formula; symmetry; method; result; observed
TlPdF5; #19; r2SCAN; "density 6.19 g/cm³; energy above competing phases 73 meV/atom; cohesive energy 3.19 eV/atom"; -
ReIrB2; #44; r2SCAN; "density 15.77 g/cm³; energy above competing phases 100 meV/atom; cohesive energy 7.04 eV/atom; states at Fermi level 0.50 per eV per atom"; -
NpWO6; #75; r2SCAN+U; "density 7.02 g/cm³; energy above competing phases 45 meV/atom"; -
rock salt thulium monosulfide; -; r2SCAN+rVV10; "density 8.55 g/cm³; states at Fermi level 0.40 per eV per atom"; -
Hf2TaRe3; #166; r2SCAN; "density 17.10 g/cm³; energy above competing phases -1 meV/atom; cohesive energy 7.64 eV/atom; states at Fermi level 0.63 per eV per atom"; -
Mg7Mn3V3O13; #146; r2SCAN; "density 4.55 g/cm³; energy above competing phases 66 meV/atom; cohesive energy 5.33 eV/atom"; -
r-boron nitride; #160; r2SCAN; "density 2.22 g/cm³; energy above competing phases -1220 meV/atom; cohesive energy 6.87 eV/atom"; "density 2.25 g/cm³ (rhombohedral); BN (phase not stated): cohesive energy 6.68 eV per atom (tetrahedrally bonded form)"
Mg2Al7O; R-3m; r2SCAN; "density 2.75 g/cm³; energy above competing phases 98 meV/atom; cohesive energy 3.64 eV/atom; states at Fermi level 0.29 per eV per atom"; -
Li2TlAl; F-43m; r2SCAN; "density 5.67 g/cm³; energy above competing phases 43 meV/atom; cohesive energy 2.39 eV/atom; states at Fermi level 0.12 per eV per atom"; -
CuAu2TaTe4; P-42m; r2SCAN; "density 8.12 g/cm³; energy above competing phases -4 meV/atom; cohesive energy 3.76 eV/atom"; -
PtAu2Al6; I4/mmm; r2SCAN; "density 7.80 g/cm³; energy above competing phases 2 meV/atom; cohesive energy 4.43 eV/atom; states at Fermi level 0.34 per eV per atom"; -
(B3P4H16)(BF4); P1; r2SCAN+rVV10; "density 1.45 g/cm³; energy above competing phases 0 meV/atom; cohesive energy 3.57 eV/atom"; -
AgRh2Ir3Sb4Te2Se6; #2; r2SCAN+rVV10; "density 9.33 g/cm³; energy above competing phases 37 meV/atom; cohesive energy 4.34 eV/atom; states at Fermi level 0.02 per eV per atom"; -
Li4CuZnGe2; #115; r2SCAN+rVV10; "density 4.69 g/cm³; energy above competing phases -7 meV/atom; cohesive energy 2.91 eV/atom; states at Fermi level 0.19 per eV per atom"; -
cubic BaMoO3; -; r2SCAN+rVV10; "density 7.07 g/cm³; energy above competing phases -45 meV/atom; cohesive energy 6.07 eV/atom; states at Fermi level 0.31 per eV per atom"; density 7.08 g/cm³ (cubic perovskite, theoretical density)
SnGe3B12; #44; r2SCAN; "density 4.37 g/cm³; energy above competing phases 39 meV/atom; cohesive energy 5.55 eV/atom"; -
HgAsP; I212121; r2SCAN+rVV10; "density 7.18 g/cm³; energy above competing phases 51 meV/atom; cohesive energy 2.40 eV/atom; states at Fermi level 0.08 per eV per atom"; -
AlB2-type calcium diboride; -; r2SCAN; "density 2.80 g/cm³; energy above competing phases 181 meV/atom; cohesive energy 5.03 eV/atom; states at Fermi level 0.29 per eV per atom"; -
K11Bi5O11; #8; r2SCAN+rVV10; "density 4.67 g/cm³; cohesive energy 3.41 eV/atom"; -
LuS2; #2; r2SCAN; "density 5.95 g/cm³; cohesive energy 5.31 eV/atom"; -
Ba2PtIn2As3; #187; r2SCAN+rVV10; "density 6.79 g/cm³; energy above competing phases 54 meV/atom; cohesive energy 4.05 eV/atom; states at Fermi level 0.38 per eV per atom"; -
RaRuO4; Pnma; r2SCAN; "density 6.22 g/cm³; energy above competing phases -2 meV/atom; cohesive energy 4.96 eV/atom"; -
AlMoO3; P63/mmc; r2SCAN+U; "density 5.37 g/cm³; energy above competing phases 15 meV/atom"; -
NiIrSi; #62; r2SCAN; "density 12.80 g/cm³; energy above competing phases 30 meV/atom; cohesive energy 6.03 eV/atom; states at Fermi level 0.60 per eV per atom"; -
MgAl2SiAs4; #121; r2SCAN; "density 3.64 g/cm³; energy above competing phases 8 meV/atom; cohesive energy 3.65 eV/atom"; -
Ba2LaAuO4(O2); #26; r2SCAN; "density 6.83 g/cm³; energy above competing phases 55 meV/atom; cohesive energy 5.06 eV/atom"; -
Li2CaSiTe4; #121; r2SCAN+rVV10; "density 4.32 g/cm³; energy above competing phases 44 meV/atom; cohesive energy 3.45 eV/atom"; -
Lu2SnS5; #44; r2SCAN; "density 5.21 g/cm³; energy above competing phases 32 meV/atom; cohesive energy 4.94 eV/atom"; -
Li2MgZnAs2; P-4m2; r2SCAN; "density 3.83 g/cm³; energy above competing phases 16 meV/atom; cohesive energy 2.75 eV/atom"; -
PtGeO4; #43; r2SCAN; "density 9.09 g/cm³; energy above competing phases 1 meV/atom; cohesive energy 4.71 eV/atom"; -
Te3Se3; R3; r2SCAN+rVV10; "density 5.64 g/cm³; energy above competing phases 10 meV/atom; cohesive energy 2.61 eV/atom"; -
Pt2Ga2Al; #164; r2SCAN; "density 11.44 g/cm³; energy above competing phases 29 meV/atom; cohesive energy 4.92 eV/atom; states at Fermi level 0.18 per eV per atom"; -